Computed values

Compound & Space group & Functional & Remark & net spin moment [Bohr magnetons per atom] \\
\hline
Y$_{4}$Ni$_{3}$ZrO$_{14}$ & Pmna & r²SCAN+U & - & 0.00 \\
lithium titanium disulfide & P6$_{3}$/mmc & r2SCAN & - & 0.00 \\
C$_{11}$H$_{9}$BN$_{2}$F$_{4}$ & P1 & r²SCAN+rVV10 & - & 0.00 \\
Rb$_{2}$KBa$_{2}$W$_{2}$O$_{8}$(AsO$_{4}$) & P$\bar{1}$ & r²SCAN0 & - & 0.00 \\
K$_{4}$Sr$_{28}$Sn$_{11}$Bi$_{28}$ & P$\bar{4}$ & r²SCAN+rVV10 & - & 0.00 \\
CoBe$_{4}$Al & P$\bar{6}$m2 & r2SCAN & - & 0.00 \\
hafnium(II) chloride & P6$_{3}$/mmc & r²SCAN+D4 & - & 0.00 \\
luzonite-type InGa3P4 & P-43m & r2SCAN & - & 0.00 \\
Ti$_{2}$SnO$_{6}$ & P321 & r2SCAN & - & 0.00 \\
Na$_{2}$Hf$_{3}$S$_{6}$ & C2/m & r2SCAN & - & 0.00 \\
Cu$_{3}$Ni$_{2}$VO$_{6}$ & C2/m & r2SCAN & - & 0.33 \\
Ca$_{2}$Hf$_{2}$N$_{3}$ & R$\bar{3}$m & optB86b-vdW & - & 0.00 \\
Na$_{3}$BiSb$_{2}$Se$_{6}$ & P$\bar{1}$ & r2SCAN & - & 0.00 \\
kesterite Ag$_{2}$CdSnSe$_{4}$ & - & r2SCAN & - & 0.00 \\
TlPb$_{6}$BiNiSi$_{6}$O$_{21}$ & R3c & r2SCAN & the magnetic order is undecided & 0.06 \\
HgGeF$_{6}$ & P$\bar{1}$ & r2SCAN & - & 0.00 \\
VBO4 & I-4 & PBEsol & - & 0.00 \\
Rb$_{4}$Pd & P6$_{3}$/m & r²SCAN+rVV10 & - & 0.00 \\
AsP$_{7}$ & P3m1 & HSE06 & - & 0.00 \\
BeAlTiO$_{4}$ & Pnma & r²SCAN+U & the magnetic order is undecided & 0.14 \\
K2MgGeO4 & Pca21 & r²SCAN+rVV10 & - & 0.00 \\
CaBiO$_{3}$ & R3 & r2SCAN & - & 0.00 \\
Sr$_{5}$Ge$_{2}$N$_{6}$ & C2/m & r2SCAN & - & 0.00 \\
Nd3Th4N7 & R3 & PBEsol & 4f moments left out & 0.00 \\